First-principles data

Calculations on CH2CHCHCH2-covered Ru(10-15) (1.35 nm² of surface per periodic cell) with optB88-vdW//rev-vdW-DF2 yield a mean adsorption energy per adsorbate (negative if bound) (0.7 per nm²) of -3.05 eV, a mean adsorption energy per adsorbate (negative if bound) (1.5 per nm²) of -2.88 eV, a mean adsorption energy per adsorbate (negative if bound) (2.2 per nm²) of -2.59 eV, a mean adsorption energy per adsorbate (negative if bound) (3.0 per nm²) of -2.31 eV, a mean adsorption energy per adsorbate (negative if bound) (3.7 per nm²) of -2.08 eV and a mean adsorption energy per adsorbate (negative if bound) (4.4 per nm²) of -1.66 eV.
Calculations on an ordered monolayer of the alkene C14H12 (Si-H* + R-CH=CH2 → Si-CH2CH2R*, R = biphenyl-4-yl) on (111)-oriented silicon passivated with one hydrogen atom on each topmost atom (surface density 5.21 molecules per nm², 2 in each cell) with rev-vdW-DF2 (remark: this kind of calculation missed its lab check; such tilts were far too large) yield a mean tilt of the tails from the surface normal of 5.5 degrees.